Calculated properties

DFT (r2SCAN) gives Sr₂Pt₂Ga (Immm) a 400–700 nm absorption cross section per volume of a sphere in water in the small-particle limit of 25 μm²/μm³ and a 700–1350 nm absorption cross section per volume of a sphere in water in the small-particle limit of 7.5 μm²/μm³.
DFT (r2SCAN) predicts that Mg₂PdGa (P6₃/mmc) has a 400–700 nm absorption cross section per volume of a sphere in water in the small-particle limit of 18 μm²/μm³ and a 700–1350 nm absorption cross section per volume of a sphere in water in the small-particle limit of 4.3 μm²/μm³.
DFT (r2SCAN) gives UNi₄Sn (F4̄3m) a 400–700 nm absorption cross section per volume of a sphere in water in the small-particle limit of 10 μm²/μm³ and a 700–1350 nm absorption cross section per volume of a sphere in water in the small-particle limit of 4.3 μm²/μm³.
DFT (r2SCAN) predicts that SrPdAu₄ (F4̄3m) has a 400–700 nm absorption cross section per volume of a sphere in water in the small-particle limit of 22 μm²/μm³ and a 700–1350 nm absorption cross section per volume of a sphere in water in the small-particle limit of 3.3 μm²/μm³.
DFT (r2SCAN) gives AgAu₂Bi (P4/mmm) a 400–700 nm absorption cross section per volume of a sphere in water in the small-particle limit of 13 μm²/μm³ and a 700–1350 nm absorption cross section per volume of a sphere in water in the small-particle limit of 4.1 μm²/μm³.
r²SCAN+rVV10 predicts that PdAsSe₃ (P2₁/m) has a 400–700 nm absorption cross section per volume of a sphere in water in the small-particle limit of 14 μm²/μm³ and a 700–1350 nm absorption cross section per volume of a sphere in water in the small-particle limit of 5.3 μm²/μm³.
DFT (r2SCAN) predicts that ZrRh₆Si₄ (P6̄m2) has a 400–700 nm absorption cross section per volume of a sphere in water in the small-particle limit of 13 μm²/μm³ and a 700–1350 nm absorption cross section per volume of a sphere in water in the small-particle limit of 4.6 μm²/μm³.
DFT (r2SCAN) gives Pt6CdSn (P4/mmm) a 400–700 nm absorption cross section per volume of a sphere in water in the small-particle limit of 12 μm²/μm³ and a 700–1350 nm absorption cross section per volume of a sphere in water in the small-particle limit of 3.5 μm²/μm³.
DFT (r2SCAN) predicts that Ca5Pt2Sb (I4/mcm) has a 400–700 nm absorption cross section per volume of a sphere in water in the small-particle limit of 19 μm²/μm³ and a 700–1350 nm absorption cross section per volume of a sphere in water in the small-particle limit of 12 μm²/μm³.
DFT (r2SCAN) predicts that La₂MgRh₃Ge₄ (P4̄m2) has a 400–700 nm absorption cross section per volume of a sphere in water in the small-particle limit of 22 μm²/μm³ and a 700–1350 nm absorption cross section per volume of a sphere in water in the small-particle limit of 6.7 μm²/μm³.
DFT (r2SCAN) gives ThAu₂Ge₂ (I4/mmm) a 400–700 nm absorption cross section per volume of a sphere in water in the small-particle limit of 13 μm²/μm³ and a 700–1350 nm absorption cross section per volume of a sphere in water in the small-particle limit of 4.8 μm²/μm³.
DFT (r2SCAN) predicts that CeTiGe (I4/mmm) has a 400–700 nm absorption cross section per volume of a sphere in water in the small-particle limit of 15 μm²/μm³ and a 700–1350 nm absorption cross section per volume of a sphere in water in the small-particle limit of 4.9 μm²/μm³.
DFT (r2SCAN) predicts that ScNi₄Ga₂ (Fmmm) has a 400–700 nm absorption cross section per volume of a sphere in water in the small-particle limit of 18 μm²/μm³ and a 700–1350 nm absorption cross section per volume of a sphere in water in the small-particle limit of 6.6 μm²/μm³.
DFT (r2SCAN) predicts that Ag2Zn5Ga (I4mm) has a 400–700 nm absorption cross section per volume of a sphere in water in the small-particle limit of 7.2 μm²/μm³ and a 700–1350 nm absorption cross section per volume of a sphere in water in the small-particle limit of 1.7 μm²/μm³.
r²SCAN+rVV10 predicts that La4S3 (R-3m) has a 400–700 nm absorption cross section per volume of a sphere in water in the small-particle limit of 37 μm²/μm³ and a 700–1350 nm absorption cross section per volume of a sphere in water in the small-particle limit of 9.2 μm²/μm³.
DFT (r2SCAN) gives HfNiRhAl (F4̄3m) a 400–700 nm absorption cross section per volume of a sphere in water in the small-particle limit of 13 μm²/μm³ and a 700–1350 nm absorption cross section per volume of a sphere in water in the small-particle limit of 7.8 μm²/μm³.
DFT (r2SCAN) gives Nb₂Ni₃B₂ (Cmmm) a 400–700 nm absorption cross section per volume of a sphere in water in the small-particle limit of 12 μm²/μm³ and a 700–1350 nm absorption cross section per volume of a sphere in water in the small-particle limit of 3.7 μm²/μm³.
DFT (r2SCAN) predicts that ZrNiAl₅ (P4/mmm) has a 400–700 nm absorption cross section per volume of a sphere in water in the small-particle limit of 13 μm²/μm³ and a 700–1350 nm absorption cross section per volume of a sphere in water in the small-particle limit of 6.3 μm²/μm³.
DFT (r2SCAN) gives Sc2Ir3Zn (P-3m1) a 400–700 nm absorption cross section per volume of a sphere in water in the small-particle limit of 18 μm²/μm³ and a 700–1350 nm absorption cross section per volume of a sphere in water in the small-particle limit of 5.4 μm²/μm³.
DFT (r2SCAN) predicts that Cu2TiSn (Pmmn) has a 400–700 nm absorption cross section per volume of a sphere in water in the small-particle limit of 15 μm²/μm³ and a 700–1350 nm absorption cross section per volume of a sphere in water in the small-particle limit of 6.1 μm²/μm³.
r²SCAN+rVV10 gives Y₆Se₅ (C2/m) a 400–700 nm absorption cross section per volume of a sphere in water in the small-particle limit of 43 μm²/μm³ and a 700–1350 nm absorption cross section per volume of a sphere in water in the small-particle limit of 5.8 μm²/μm³.
r²SCAN+rVV10 gives CuTeSe₄ (P2/c) a 400–700 nm absorption cross section per volume of a sphere in water in the small-particle limit of 17 μm²/μm³ and a 700–1350 nm absorption cross section per volume of a sphere in water in the small-particle limit of 6.6 μm²/μm³.
DFT (r2SCAN) gives Tm₃Ni₆Ga₂ (Im3̄m) a 400–700 nm absorption cross section per volume of a sphere in water in the small-particle limit of 18 μm²/μm³ and a 700–1350 nm absorption cross section per volume of a sphere in water in the small-particle limit of 4.4 μm²/μm³.
DFT (r2SCAN) gives Pd2RhSe2 (Ibam) a 400–700 nm absorption cross section per volume of a sphere in water in the small-particle limit of 16 μm²/μm³ and a 700–1350 nm absorption cross section per volume of a sphere in water in the small-particle limit of 4.6 μm²/μm³.